## CH3N(CH3)CH2CHN(CH3)CH3(ads) on NiSi2(111) with Si termination
rev-vdW-DF2 results
net Bader charge on the adsorbate: -0.53 e
work function change on adsorption (one adsorbate per 1.15 nm²): -1.20 eV
highest harmonic wavenumber of the adsorbate: 3040 cm-1

## Al-doped rutile TiO2 with 1 Al replacing Ti and 1 interstitial H per 8 formula units, lowest-energy arrangement considered, +2% biaxial epitaxial strain, (001) film, SG P1
PBEsol results
remark: not checked against measurements
calculated band gap: 2.2 eV